DFT results

RPBE on r²SCAN+rVV10 geometries gives (0001)-oriented wurtzite-type Ga0.67Sc0.33N between Mo-terminated MoN(0001) electrodes at zero bias (8 cation planes thick, ordered alloy with zigzag chains of the rarer cation, NiAs-type MoN strained to fit the film, single domain) (remark: the same calculation in r2SCAN+rVV10 missed its lab check; an interface reacted; includes any change in the interface's bonding) an n-type SBH difference between polarization states (away from minus toward the electrode) of 0.00 eV.
CCSD(T)//PBE0-D3(BJ) predicts that the gas-phase reaction TaCl4(OtBu) → TaCl4 + OtBu (remark: not checked against measurements) has a bond dissociation energy at 298 K (as an enthalpy) of 420.7 kJ mol⁻¹.
LAK on r²SCAN geometries gives an In atom (bonded to 6 O; 2.66 Å from the defect) at interstitial H (charge +1; as a hydroxyl; nearest metals Zn at 2.5 Å, In at 2.5 Å, In at 2.7 Å, In at 2.7 Å and In at 2.8 Å) in a-In-Zn-O (cation ratio In:Zn = 1:2) (remark: such values missed their lab check, which had only other elements; a learned potential made the glass) a ¹¹⁵In NMR quadrupolar coupling parameter C_Q of -114 MHz.
r²SCAN+rVV10 predicts that a shorted capacitor of wurtzite Al0.75Y0.25N (0001) between Cu(111) electrodes (8 cation planes thick, ordered alloy with zigzag chains of the rarer cation, fcc Cu strained to fit the film, abrupt single-domain model, at the interface that the polarization points away from) (remark: not checked against measurements) has a number of contacts from film N to electrode Cu, normalized by interface area of 18.8 per nm², a closest N(film)···Cu(electrode) contact of 2.09 Å, a mean interfacial bond length between film N and electrode Cu of 2.16 Å, a number of contacts from film Al to electrode Cu, normalized by interface area of 13.4 per nm², a closest Al(film)···Cu(electrode) contact of 2.67 Å and a mean interfacial bond length between film Al and electrode Cu of 2.73 Å.
harmonic transition-state theory on RPBE//rev-vdW-DF2 predicts that the reaction MoCl5* + SiCl3* → MoCl4* + SiCl4* on the Si-terminated Mo3Si(110) surface (remark: a lower minimum than the products' lies just after the saddle) has a log10 of the reverse rate constant in s⁻¹ at 300 °C, per site at unit coverages of 7.3.
DFT-r2SCAN predicts that Pd migration by the vacancy mechanism in NiAl (Pm-3m) (on Al's site, paired with a vacancy of Al) has a Bader charge of Pd in the lowest-energy configuration of -1.01 e, a local magnetic moment on Pd in the most stable configuration of 0.0 Bohr magnetons, a relaxation volume in the lowest-energy state of -5.3 Å^3, a minimum Pd-Ni distance in the ground state of 2.58 Å and a minimum Pd-Al distance in the ground state of 2.64 Å.
DFT-HSE06 predicts that wurtzite Al0.67Sc0.33N with Zn on 2.08% of the cation sites and Ti on 2.08% of the cation sites (stress-free, one quasi-random Al30Sc16TiZnN48 cell) has a basal-plane static dielectric constant at fixed strain of 9.44 and a clamped static relative permittivity along the c axis of 13.48.
DFT-r2SCAN predicts that an O atom (bonded to 2 In and 3 Zn at 2.08 to 2.33 Å) in amorphous InGaZnO4 (cooled at 270 K/ps) (defect-free, quenched sample 4) (remark: such values missed their lab check; a learned potential made the glass) has a ¹⁷O NMR quadrupolar coupling parameter C_Q of 2.24 MHz and an electric field gradient asymmetry parameter of 0.71.
scalar-relativistic r²SCAN gives an isolated pair of neutral C and Cu atoms (lowest electronic state found, spin-unrestricted) a number of unpaired electrons (nα − nβ) at r = 0.4 Å of 1, a number of unpaired electrons (nα − nβ) at r = 0.45 Å of 1, a number of unpaired electrons (nα − nβ) at r = 0.5 Å of 3, a number of unpaired electrons (nα − nβ) at r = 0.6 Å of 3, a number of unpaired electrons (nα − nβ) at r = 0.7 Å of 3 and a number of unpaired electrons (nα − nβ) at r = 0.8 Å of 3.
transition-state theory on r²SCAN+rVV10 gives the reaction [C4H9S]* + Mo(C6H6)2 → [C4H9S]Mo(C6H6)* + C6H6 at a full inhibitor layer of butanethiol (bound by BuSH → C4H9S* + ½ H2; 5.6 per nm²) on pristine TiN(100) (1.78 nm² cell, gas at 10 Pa) (remark: not checked against measurements; a structure isn't fully relaxed; from a constrained structure, not a true saddle; its electronic state is in doubt; the final products' energy is unknown; the reference layer relaxed to a lower form; with estimated vibrations) a lg(r_net / s⁻¹) per site, competing pathways excluded, T = 150 °C of -62.3, a lg(r_net / s⁻¹) per site, competing pathways excluded, T = 250 °C of -50.4 and a lg(r_net / s⁻¹) per site, competing pathways excluded, T = 350 °C of -42.2.
DFT-r2SCAN predicts that V_O near the a-ZrO2/a-SiO2 interface (2.7 Å into the amorphous ZrO2 from interface 1, total charge +1, reaction: H in the O vacancy → the vacancy + H on a nearby anion) (remark: one path at one site in one model; the products have a lower arrangement; not checked against measurements) has a reverse energy barrier of 0.37 eV and an energy of reaction (final minus initial state) of 2.45 eV.
r²SCAN (VASP) predicts that Sn_Si at the (0001) double Shockley stacking fault (2SSF) of type (6,2) in silicon carbide (P6_3mc) (4H polytype, Zhdanov numbers counted towards the Si face, charge 0) has a QTAIM charge of Sn in the site adjacent to the fault plane of 1.5 e, a closest tin–carbon contact at the position nearest the plane of the fault of 2.086 Å, an off-center displacement of Sn at the site closest to the fault plane of 0.00 Å, a Bader charge on Sn in the bulk-like region far from the fault of 1.5 e, a smallest tin–carbon separation well away from the fault of 2.088 Å and a distance of the Sn atom from its ideal site in the bulk-like region far from the fault of 0.01 Å.
DFT-PBEsol predicts that the band of the antisymmetric N-H stretch of weakly hydrogen-bonded NH2 bonded to Si (one mode per cell) at the reacting site after the step N-H* + SiMe3(NMe2) → N-SiMe3* + HNMe2 on Si(100)-(2×1) with coadsorbed NH2 and H (one pair per dimer, all NH2 along one edge of the dimer row) (1.2 nm² cell) (remark: not checked against measurements; the product may have lower forms) has an integrated IR absorption intensity per cell, polarised along the surface normal of 5.2 km/mol.
rev-vdW-DF2 gives SiCl(CH3)3 adsorbed on Co(0001) (remark: this method missed its lab check on binding energies) a harmonic Gibbs free energy of adsorption at 10 Pa and 200 °C of 0.63 eV, a harmonic Gibbs free energy of adsorption at 10 Pa and 300 °C of 0.87 eV and a harmonic Gibbs free energy of adsorption at 10 Pa and 400 °C of 1.10 eV.
DFT-r2SCAN predicts that Ru_Y in cubic yttria (Ia-3) (on the 8a site with 6 O neighbours at a mean 2.28 Å) (remark: the spin is unsure) has a number of unpaired electrons in the +4 charge state of 1, a number of unpaired electrons in the +3 charge state of 2, a number of unpaired electrons in the +2 charge state of 3, a number of unpaired electrons in the +1 charge state of 2, a number of unpaired electrons in the 0 charge state of 1 and a number of unpaired electrons in the -1 charge state of 0.0.
ωB97M-V/SMD//B3LYP-D4 predicts that the third transition state in the aqueous cleavage of the Si-N bond of Si(OH)3-NH2 (a cluster model of silicon nitride) by NH2OH (by its O) (3 further explicit waters, etchant at 1 mol/L, associative path; at this point: Si-N breaks) has a Si-N Wiberg bond order (bond to the leaving group) of 0.15, an IAO partial charge of the central Si of 1.90 e and a leaving-nitrogen IAO charge of -0.82 e.